Calculated properties

r²SCAN predicts that a self-trapped electron in Cu2ZnGeSe2S2 (Pmn21) (remark: no self-trapped carrier was found) has a trapping energy of 0.00 eV. r²SCAN gives a self-trapped hole in Ca3Zn3Te2O12 (Ia-3d) a trapping energy of 0.45 eV, an energy level above the valence band maximum of 1.78 eV and a structural distortion energy ΔE_dist of 1.33 eV. r²SCAN predicts that a self-localized hole in Ga4SnS7 (Pc, #7) has a trapping energy of 0.30 eV, an energy level above the valence band maximum of 1.02 eV and a structural distortion energy ΔE_dist of 0.72 eV. r2SCAN+rVV10 predicts that a self-localized hole in C3H3InO6 (P63, #173) has a trapping energy of 1.08 eV, an energy level above the valence band maximum of 3.10 eV and a structural distortion energy ΔE_dist of 2.02 eV. r²SCAN predicts that electron self-trapping in La2YRhO6 (P21/c, #14) has a trapping energy of 0.75 eV, a level position below the CBM of 1.81 eV, a structural distortion energy ΔE_dist of 1.06 eV and an activation energy for hopping of 0.43 eV. r²SCAN gives a self-localized hole in AgZn3GaS5 (P1, #1) (remark: no self-trapped carrier was found) a trapping energy of 0.00 eV. r²SCAN gives a self-localized hole in NaLaGa4S8 (Fddd, #70) a trapping energy of 0.12 eV, an energy level above the valence band maximum of 0.46 eV and a structural distortion energy ΔE_dist of 0.34 eV. r²SCAN predicts that a self-localized hole in B6P (R-3m, #166) (remark: no self-trapped carrier was found) has a trapping energy of 0.00 eV. r²SCAN gives electron self-trapping in chalcopyrite ZnSnN2 (remark: no self-trapped carrier was found) a trapping energy of 0.00 eV. r²SCAN gives a self-localized hole in LiTiF5 (C2/c, #15) a trapping energy of 2.10 eV, an energy level above the valence band maximum of 4.80 eV and a structural distortion energy ΔE_dist of 2.70 eV. r²SCAN predicts that a self-localized hole in Na2S2O3 (P21/c, #14) has a trapping energy of 1.03 eV, an energy level above the valence band maximum of 2.51 eV and a structural distortion energy ΔE_dist of 1.48 eV. r²SCAN predicts that a self-localized hole in T-YTaO4 has a trapping energy of 0.48 eV, an energy level above the valence band maximum of 1.70 eV, a structural distortion energy ΔE_dist of 1.22 eV and an activation energy for hopping of 0.12 eV.